Computed values

Al(C2H5)3 adsorbed on the CO-precovered (4.4 nm⁻²), Al/Co-terminated CoAl(110) surface, slab cell with a surface area of 0.91 nm²
functional: rev-vdW-DF2
remark: a bond is so stretched that an adsorbate may be little more than its pieces; a pose with a barely broken bond is lower; an adsorbed state may be short-lived; it may split as it lands
shortest adsorbate-to-substrate Al–Co bond distance: 2.41 Å
shortest adsorbate-surface Al-Al bond length: 2.91 Å
shortest adsorbate-to-substrate C–Co bond distance: 2.08 Å
shortest adsorbate-to-substrate H–Co bond distance: 1.79 Å
longest intra-adsorbate C-C bond length: 1.54 Å
C–H bond length in the adsorbate: 1.15 Å